Simulation summary

Q: What does DFT-PBE give for ordered Sn₀.₅Si₀.₅O₂ (space group P2₁/c)?
A: The formation enthalpy is -2.03 eV per atom.

Task: estimate the DFT-PBEsol result for the Hf₂P₂S (112̄0) surface (space group P3̄m1) (7.5 Å thick film).
Answer: surface energy γ 0.74 J/m^2

Q: What does DFT-PBE give for the (100) surface of NbVO5 (space group Pmn21) (5.6 Å film)?
A: The electron affinity is 5.07 eV.

Q: What does SevenNet-l3i5 (machine-learned potential) give for LaGe₂TaO₈ (space group I4̄m2)?
A: The Voigt–Reuss–Hill shear modulus is 58.39 GPa, the VRH-averaged elastic modulus E is 156.4 GPa, the stiffness matrix element C11 is 274.8 GPa, the stiffness matrix element C12 is 60.57 GPa, the stiffness matrix element C13 is 112.9 GPa and the stiffness matrix element C33 is 372.8 GPa.

Q: What does DFT (r2SCAN) give for Ag3In2Sn (space group P4/mmm)?
A: The lattice parameter a is 3.113 Å and the unit-cell edge length c is 12.92 Å.

Q: What does DFT-PBEsol give for ordered Ge₀.₃₇₅Si₀.₆₂₅ (space group Cm)?
A: The volumetric mass density is 3.526 g/cm³, the mean NN distance is 2.371 Å and the average distance d_avg from Ge to the 4 nearest atoms is 2.413 Å.

Task: estimate the rVV10 result for the HfZr₂S₆ (0001) surface (space group P3̄m1) (8.7 Å thick film) (remark: doubtful: it includes the strain energy of another functional's geometry).
Answer: surface energy γ 0.76 J/m^2

Q: What does PBE+D3(BJ) give for the LiCa₄GaAs₄ (010) surface (space group Cm) (6.4 Å thick film) (remark: doubtful: it includes the strain energy of another functional's geometry)?
A: The surface energy γ is 1.04 J/m^2.

Q: What does DFT-PBE give for a neutral Al vacancy in Ga3AlP4 (space group Pmm2) (32-atom cell, from the pure elements) (remark: doubtful: it includes the strain energy of another functional's geometry)?
A: The formation energy is 4.60 eV.

Task: estimate the GFN1-xTB (tight binding) result for a neutral Li interstitial in SnSi6Ge7 (space group Cm) (42-atom cell).
Answer: calculated energy gap between occupied and unoccupied states 0.000 eV

Task: estimate the DFT (r2SCAN) result for the VBGe₂ (112̄0) surface (space group P3m1) (7.2 Å thick film).
Answer: surface energy γ 0.41 J/m^2

Q: What does DFT-PBEsol give for the (11-20) surface of TiTaC (space group P3m1) (10.7 Å film)?
A: The mean NN distance is 2.086 Å, the film thickness t from the outermost nuclear positions is 9.057 Å and the smallest interatomic separation is 2.018 Å.